DFT results

With transition-state theory on HSE06-D3(BJ)//r2SCAN+rVV10, we obtain for the reaction Ru(chd)(CO)3 → Ru(chd)(CO)2* + CO (Ru(chd)(CO)3 = tricarbonyl(1,3-cyclohexadiene)ruthenium) at a full inhibitor layer of acetic acid (bound by AcOH + OH* → C2H3O2* + H2O; 3.4 per nm²), less one molecule per cell, on amorphous SiO2 with 4.1 OH per nm² (1.45 nm² cell, gas at 10 Pa) (remark: not checked against measurements; one patch of a glass that a learned potential made; the slab has a lower form; with estimated vibrations) an Arrhenius parameter Ea for the rate constant from the adsorbed state at 250 °C of 1.58 eV, a log10 k_fwd (k_fwd in s⁻¹, adsorbed reactant) at 250 °C of -1.0, a log kb (base 10, backward reaction, s⁻¹) at 250 °C of 11.2, an activation energy from the local Arrhenius slope for gaseous product desorption at 250 °C of 0.13 eV, a log10[k_des(product) (s⁻¹)] at 250 °C of 12.2 and a log10 of the reaction probability at 250 °C of -13.4.